Simulation summary

| compound | symmetry | system | theory | remark | result |
|---|---|---|---|---|---|
| Al₃Ni₂ | P-3m1 | F interstitial defect, after kicking one nickel atom out of its site | r²SCAN | - | relaxation volume (180-site supercell) 6.8 Å³; distance from the defect atom to the nearest Al atom 1.78 Å; Bader charge of the F defect atom -1.03 e |
| the reaction H2* → 2 H* on Si-terminated CoSi2(111) precovered with 10.8 H per nm² | - | 1.12 nm² cell | RPBE//rev-vdW-DF2 | not checked against measurements | reaction energy (each species adsorbed separately) -0.38 eV |
| TiO₂(101) (anatase, clean surface) | - | ordered monolayer of the carboxylic acid C13H23F3O2 (R-COOH → RCOO* + H*, R = 12,12,12-trifluorododecyl, H* on a surface anion), surface density 3.45 molecules per nm², 2 in each cell | rev-vdW-DF2 | not checked against measurements | reaction energy per molecule (from the uncoated surface and the gas, negative if favourable) -2.24 eV; reaction energy per area (from the uncoated surface and the gas, negative if favourable) -7.7 eV/nm² |
| amorphous InZnO_x (In/Zn = 2/1) | - | In atom (bonded to 5 O; 3.70 Å from the defect) at an O vacancy (charge +2; the missing O was bonded to 3 In and 1 Zn; nearest metals In at 2.3 Å, In at 2.3 Å, In at 2.6 Å, Zn at 2.7 Å and In at 3.3 Å) | r²SCAN | not checked against measurements; a learned potential made the glass; includes a lasting rearrangement of the glass; without the cell's charged background, about 0.2 eV higher per unit of positive charge; with the core hole its sign may differ | initial-state In 1s binding-energy shift (relative to its element's mean in the defect-free film) -0.12 eV; initial-state In 1s binding-energy shift (relative to the same atom without the defect) 0.03 eV |